First-principles data

DFT (PBEsol) gives CuIrHf in #63 (-0.75% biaxial strain in the (010) plane) a volume of 15.7 Å³ per atom.

evGW0@r2SCAN predicts that Zn3Hg2MgS6 in #156 (at 1.5 GPa) has a calculated band gap of 2.01 eV.

DFT (PBEsol) predicts that NiSc2In2 in #69 has a volume of 19.7 Å³ per atom.

sX-LDA predicts that ordered Mg0.875Cd0.125O in #166 has a calculated lowest direct band-gap energy E_dir of 3.893 eV.

WC gives TaK3O8 in #121 (on the lattice of Rb3TaO8) a calculated lowest direct band-gap energy E_dir of 3.141 eV.

DFT (r2SCAN) predicts that RhAgCaH6 in #216 (+0.75% uniaxial strain along [001]) has a static dielectric constant of 10.8.

r2SCAN0 predicts that Al2GaB2N5 in #44 (at 2 GPa) has a calculated band gap of 5.11 eV.

hybrid DFT (HSE06) predicts that Sn2Ir in #225 (remark: without LO-TO splitting) has a maximum zone-center phonon frequency (no LO-TO splitting) of 153 cm-1.